r²SCAN predicts that an O atom (bonded to 1 In, 1 Ga and 1 Zn; 3.55 Å from the defect) at interstitial H (charge -1; as H on metal; nearest metals Zn at 1.6 Å, Zn at 1.8 Å, Ga at 3.0 Å, Zn at 3.4 Å and Zn at 3.4 Å) in amorphous phase of InGaZnO₄ (3 K/ps quench) (remark: such values missed their lab check; a learned potential made the glass; usually not the lowest form at this charge; includes a lasting rearrangement of the glass) has a ¹⁷O QCC (C_Q) of 4.99 MHz and a quadrupolar asymmetry of 0.25.